Simulation summary

Task: estimate the hybrid DFT (HSE06) result for SrBiS₂Cl (C2/m).
Answer: calculated band gap 2.62 eV

Task: estimate the MACE-MPA-0 (machine-learned potential) result for η-Ti₃N₂ (R3̄m) (at 10 GPa).
Answer: lowest zone-center optical phonon frequency (negative if imaginary) 171.0 cm⁻¹

Q: What does hybrid DFT (HSE06) give for NbPt₂Ni (C2/m)?
A: The magnetic moment per atom is 0.26 Bohr magnetons per atom.

Q: What does DFT (r2SCAN) give for Mg₂Zn₂HfSnO₈ (C2/m)?
A: The electron effective mass is 0.32 mₑ.

Q: What does DFT (r2SCAN) give for WMoRuNi (Pmmm)?
A: The formation energy per atom is 0.01 eV per atom.

Task: estimate the DFT (PBEsol) result for Sc₂SeS (P6₃/mmc).
Answer: incompressibility 102 GPa

Task: estimate the hybrid DFT (HSE06) result for HfTiMnNi (P4mm).
Answer: formation energy per atom 0.02 eV per atom

Q: What does SevenNet-0 (machine-learned potential) give for WRu₂Ni (I4/mmm)?
A: The G_VRH is 53.39 GPa, the E_Hill is 150.8 GPa, the elastic constant C11 is 354.2 GPa, the elastic constant C12 is 262.1 GPa, the elastic constant C13 is 270.9 GPa and the elastic constant C33 is 288.6 GPa.

Task: estimate the DFT (r2SCAN) result for AcScTeO6 (P312).
Answer: cell length a 5.372 Å, unit cell dimension c 5.313 Å, crystallographic density Dx 6.198 g/cm3 and nearest-neighbor distance averaged over all atoms 2.019 Å

Q: What does DFT (PBEsol) give for K2MgH4 (I4/mmm)?
A: The formation energy per atom is -0.29 eV per atom.

Q: What does AM05+U give for Y₂BiO₂ (I4/mmm)?
A: The density of states within about 0.2 eV of the Fermi energy is 0.120 states/eV per atom.

Task: estimate the DFT (r2SCAN) result for Sr₄Ti₃O₁₀ (I4/mmm) (-0.5% biaxial strain parallel to (001)).
Answer: calculated min. direct gap 2.622 eV